First-principles data

Calculations on trigonal F6NaRuTl in P312, no. 149 with r2SCAN meta-GGA yield a number of electrons in occupied 6s states per Tl atom of 1.9, a DOS-weighted average of E − E_VBM over occupied Tl 6s states of -3.19 eV, a number of electrons in occupied 6p states per Tl atom of 0.3, a DOS-weighted average of E − E_VBM over occupied Tl 6p states of -5.06 eV, a number of electrons in occupied 4d states per Ru atom of 5.6 and a DOS-weighted average of E − E_VBM over occupied Ru 4d states of -4.13 eV.
Calculations on monoclinic Ge2KO6Y in C2/c, no. 15 with r2SCAN meta-GGA yield a number of electrons in occupied 4p states per Ge atom of 1.0, a DOS-weighted average of E − E_VBM over occupied Ge 4p states of -3.57 eV, a number of electrons in occupied 2p states per O atom of 5.0 and a DOS-weighted average of E − E_VBM over occupied O 2p states of -1.78 eV.
With r2SCAN meta-GGA, we obtain for tetragonal Rh5Sb5Ta4 in I-4, no. 82 a number of electrons in occupied 5p states per Sb atom of 3.5 and a DOS-weighted average of E − E_VBM over occupied Sb 5p states of -3.27 eV.
Calculations on cubic AuCaInLa in F-43m, no. 216 with r2SCAN meta-GGA yield a number of electrons in occupied 5s states per In atom of 1.4, a mean energy of the filled indium 5s states measured from the Fermi level of -5.32 eV, a number of electrons in occupied 5p states per In atom of 2.6 and a mean energy of the filled indium 5p states measured from the Fermi level of -1.27 eV.
Calculations on LaYRu2Zn in Imm2 with r2SCAN meta-GGA yield a number of electrons in occupied 4d states per Ru atom of 7.5, a mean energy of the filled ruthenium 4d states measured from the Fermi level of -1.85 eV, a number of electrons in occupied 3d states per Zn atom of 9.9 and a mean energy of the filled zinc 3d states measured from the Fermi level of -7.17 eV.
Calculations on orthorhombic Ba3Ga2Sn2 in Immm, no. 71 with r2SCAN meta-GGA yield a number of electrons in occupied 5p states per Ba atom of 6.0, a mean energy of the filled barium 5p states measured from the Fermi level of -14.12 eV, a number of electrons in occupied 4s states per Ga atom of 1.2, a mean energy of the filled gallium 4s states measured from the Fermi level of -6.50 eV, a number of electrons in occupied 4p states per Ga atom of 2.6 and a mean energy of the filled gallium 4p states measured from the Fermi level of -2.50 eV.
With r2SCAN meta-GGA, we obtain for Ba6Mg5In in Immm a number of electrons in occupied 5p states per Ba atom of 6.0, a mean energy of the filled barium 5p states measured from the Fermi level of -14.21 eV, a number of electrons in occupied 5s states per In atom of 1.7, a mean energy of the filled indium 5s states measured from the Fermi level of -4.95 eV, a number of electrons in occupied 5p states per In atom of 3.3 and a mean energy of the filled indium 5p states measured from the Fermi level of -0.84 eV.
With r2SCAN meta-GGA, we obtain for monoclinic CoGaY in C2/m, no. 12 a number of electrons in occupied 4p states per Ga atom of 2.4 and a mean energy of the filled gallium 4p states measured from the Fermi level of -2.53 eV.
With r2SCAN meta-GGA, we obtain for tetragonal PdTi4Zn in P4/mmm, no. 123 a number of electrons in occupied 3d states per Ti atom of 3.0, a mean energy of the filled titanium 3d states measured from the Fermi level of -1.41 eV, a number of electrons in occupied 4d states per Pd atom of 9.2, a mean energy of the filled palladium 4d states measured from the Fermi level of -4.08 eV, a number of electrons in occupied 3d states per Zn atom of 9.9 and a mean energy of the filled zinc 3d states measured from the Fermi level of -7.29 eV.
Calculations on monoclinic ErMo2O9Sb in C2/c, no. 15 with r2SCAN meta-GGA yield a number of electrons in occupied 5p states per Sb atom of 1.5, a DOS-weighted average of E − E_VBM over occupied Sb 5p states of -3.11 eV, a number of electrons in occupied 2p states per O atom of 4.8 and a DOS-weighted average of E − E_VBM over occupied O 2p states of -2.63 eV.
With r2SCAN meta-GGA, we obtain for orthorhombic Ba4BiO15ScTi4 in Cmmm, no. 65 a number of electrons in occupied 5p states per Ba atom of 5.9, a DOS-weighted average of E − E_VBM over occupied Ba 5p states of -10.12 eV, a number of electrons in occupied 6s states per Bi atom of 1.9, a DOS-weighted average of E − E_VBM over occupied Bi 6s states of -9.53 eV, a number of electrons in occupied 6p states per Bi atom of 1.3 and a DOS-weighted average of E − E_VBM over occupied Bi 6p states of -3.45 eV.
Calculations on FeB in Cmcm with r2SCAN meta-GGA yield a number of electrons in occupied 3d states per Fe atom of 6.7, a mean energy of the filled iron 3d states measured from the Fermi level of -3.24 eV, a number of electrons in occupied 2p states per B atom of 2.7 and a mean energy of the filled boron 2p states measured from the Fermi level of -5.87 eV.